HSE run on ZnInGaO4 (indium gallium zinc oxide) [R3m, no. 160], magnesium at the gallium position (Mg_Ga) (remark: a lower state may be missing; the carriers may be the host's own; a charge may not be stable; a further charge may be stable; not checked against measurements) finished: highest stable defect charge state = 1 e
HSE run on ferroelectric LiNbO3 [R3c], Cl on O's site (remark: a further charge may be stable; this method missed its lab check) finished: highest stable defect charge state = 1 e, lowest stable charge state = 0.00 e
LAK on r²SCAN geometries run on amorphous InGaZnO_x (In/Ga/Zn molar ratio 2/1/2), In atom (neighbours O at 2.00, 2.05, 2.13 and 2.18 Å; nearest metal Zn at 3.15 Å; 2.49 Å from the defect) at an O vacancy (charge +1; the missing O was bonded to 1 In and 3 Zn; nearest metals Zn at 1.5 Å, Zn at 2.1 Å, In at 2.5 Å, Zn at 3.5 Å and Ga at 3.6 Å) (remark: not checked against measurements; a learned potential made the glass; it may ionize in a larger cell; the isotropic part lacks core polarization; this form is never the stable one in HSE06) finished: ¹¹⁵In isotropic hyperfine coupling constant = 262 MHz, weakest principal hyperfine coupling to the indium-115 nucleus = 241 MHz, middle eigenvalue of the In-115 hyperfine matrix (ordered by magnitude) = 246 MHz, ¹¹⁵In HFCC (largest-magnitude principal component) = 299 MHz
optB88-vdW on rev-vdW-DF2 geometries run on bare rutile TiO2(110), ordered monolayer of the thiol C8H18S (R-SH → RS* + H*, R = octyl, H* on a surface anion), 5.23 molecules per nm², 2 per cell (remark: not checked against measurements; sensitive to the slab's thickness; not every molecule is bonded to the surface; protons moved, so the layer isn't quite the equation's product) finished: reaction energy per molecule relative to the uncoated surface and gas-phase molecules (negative = favorable) = -1.55 eV
optB88-vdW//r²SCAN+rVV10 run on amorphous WO3 with 4.1 OH per nm² (a model of tungsten's native oxide), reaction [C4H12NSi]H* + Ru(EtCp)2 → [C4H12NSi]Ru(EtCp)* + EtCpH (Ru(EtCp)2 = bis(ethylcyclopentadienyl)ruthenium) at a full inhibitor layer of bis(dimethylamino)dimethylsilane (bound by SiMe2(NMe2)2 + 2 H* → SiC4H13N* + C2H7N; 2.0 per nm²), 1.46 nm² cell (remark: not checked against measurements; a structure isn't fully relaxed; from a constrained structure, not a true saddle; one patch of a glass that a learned potential made) finished: transition-state energy relative to the separated reactants = 3.68 eV, surface reaction barrier starting from the adsorbed state = 4.72 eV
r²SCAN-D4//ωB97X-D3(BJ) run on gas-phase dissociative electron attachment e⁻ + GaMe2Cl → GaMe2 + Cl⁻ (remark: not checked against measurements) finished: thermochemical threshold E_th(0 K) = 1.12 eV
optB88-vdW//r²SCAN+rVV10 run on pristine Cu(100), reaction SiMe3(NMe2) → C5H14NSi* + H* (by C-H scission; SiMe3(NMe2) = (dimethylamino)trimethylsilane), 1.01 nm² of surface per supercell (remark: r2SCAN+rVV10 missed its lab check on barriers) finished: surface reaction barrier starting from the adsorbed state = 1.34 eV, transition-state energy relative to the separated reactants = 0.44 eV
r²SCAN run on a-InZnO (In:Zn = 1:1), O atom (bonded to 2 In and 2 Zn at 1.94 to 2.30 Å), non-defective cell, melt-quench realization 3 (remark: such values missed their lab check; a learned potential made the glass) finished: C_Q(¹⁷O) = 2.51 MHz, EFG asymmetry parameter η = 0.77
r²SCAN on r²SCAN+rVV10 geometries run on Ir(111) with a quarter monolayer of O adsorbed at fcc hollows in a (2×2) pattern, I atom (bonded to Hf) of intact adsorbed HfI4, coverage = 0.98/nm2 (remark: partly dissociated, with a bond stretched by over 18%; at best metastable, as a reacted form is lower; a bond of the surface opens) finished: I Bader charge (ground state) = -0.56 e, Bader charge on I in the core-hole state, including the charge of the hole = 0.03 e, Bader electron gain ΔN of the adsorbate in response to core ionization (overestimates the transferred charge) = 0.81
HSE06 on r²SCAN+rVV10 geometries run on SnS-type SnSe monolayer, biaxially strained by -1%, initialized in a polar state and then relaxed (remark: not checked against measurements) finished: valence band maximum relative to the vacuum above (at 0.78 of the way from Γ to X) = -4.634 eV, E_CBM(0.80 Γ→Y) − E_vac (top side) = -3.142 eV
LAK + Boltzmann transport with a constant relaxation time run on ZrRhP [Pnma, no. 62], geometry optimized at the r²SCAN level, axis convention b < a < c (remark: the same calculation in r2SCAN missed its lab check on Hall coefficients for a constant mean free path; its Fermi surface is small, so slight doping could change this greatly; the mean Hall coefficient's sign depends on the scattering that is assumed) finished: weak-field ordinary Hall coefficient at 295 K with the magnetic field along the a axis = -136 ×10⁻¹⁰ m³/C, ordinary R_H (B ∥ b, B → 0, 295 K) = -80.3 ×10⁻¹⁰ m³/C, weak-field ordinary Hall constant at 295 K for a c-axis field (positive if hole-like) = -40.0 ×10⁻¹⁰ m³/C, ordinary Hall effect (OHE) coefficient averaged over orientations at 295 K (weak field, negative for electrons) = -85.3 ×10⁻¹⁰ m³/C
a collision-limit estimate on CCSD(T)//PBE0-D3(BJ) run on gas-phase reaction Sc(vinyl)3 → Sc(vinyl)2 + vinyl (remark: not checked against measurements) finished: log₁₀ of the upper-bound high-pressure-limit rate coefficient in s⁻¹ at 200 °C = -21.4, log₁₀ of the upper-bound high-pressure-limit rate coefficient in s⁻¹ at 300 °C = -14.4, log₁₀ of the upper-bound high-pressure-limit rate coefficient in s⁻¹ at 400 °C = -9.5